Simulation summary

1. w-AlN: DFT-PBEsol mass density 3.253 g/cc, mean NN distance 1.892 angstrom, a-axis lattice constant 3.114 angstrom, unit cell dimension c 4.984 angstrom, shortest distance between aluminum and a neighbouring atom 1.892 angstrom; vs measured: density 3.3 g/cm³ (wurtzite, 298 K), a = 3.112 Å (wurtzite, 300 K)
2. ordered Al₀.₂₅Ga₀.₇₅P in P4̄3m, (001) biaxial strain, ε = -1.2%: DFT-PBEsol (remark: without LO-TO splitting) maximum zone-center phonon frequency (no LO-TO splitting) 440 1/cm
3. VPt₂Si₃ in Pmc2₁, (001) biaxial strain, ε = -1.2%: DFT-r2SCAN calculated band gap 0.00 eV
4. HfTa₅C₆ in P3̄m1: DFT-r2SCAN E_f -0.82 eV atom⁻¹
5. FeCoB in Ima2: DFT (LDA) average DOS within approximately ±0.2 eV of the Fermi level 0.849 states/eV per atom, spin polarisation of the electronic states near the Fermi level -29.88 %, largest single-site spin moment (m_max) 1.771 μB
6. In₂GeSiO₇ in Cm, uniaxial strain ∥ [100]: +0.75%: PBE0@PBE calculated minimum direct band gap 5.004 eV
7. fluorite-type SiO2 in Fm-3m: PBE+D2 mean clamped-ion dielectric constant 4.456; vs measured: SiO2 (amorphous): electronic permittivity 2.13 (293 K, square of refractive index)
8. paraelectric LiTaO₃: MACE-MPA-0 (machine-learned potential) lowest zone-center optical phonon frequency (negative if imaginary) -171.3 1/cm